compound; system; functional; remark; peak energy shift ΔE_peak vs. the clean surface (proposed path, gas-referenced energies) [eV]
the reaction Cu(hfac)(vtms)* → Cu(vtms)* + hfac* on Al-terminated θ-CuAl2(001) precovered with 5.5 C2H5 per nm²; 1.83 nm² cell, hfac: hexafluoroacetylacetonate, vtms: vinyltrimethylsilane, SiC5H12; optB88-vdW//rev-vdW-DF2; "the same calculation in rev-vdW-DF2 missed its lab check on clean surfaces' barriers; the surface itself rearranges; the layer rearranges into a higher form than its reference, and a lower one may exist; no saddle was found on the path; it binds differently on the clean surface"; 3.56
the reaction Zn(C2H5)2* → Zn(C2H5)* + C2H5* on Ru(0001) precovered with 5.9 Cl per nm²; 1.02 nm² cell; r2SCAN+rVV10//rev-vdW-DF2; "the same calculation in rev-vdW-DF2 missed its lab check on clean surfaces' barriers; no saddle was found on the path; the clean surface's value is doubtful"; 0.27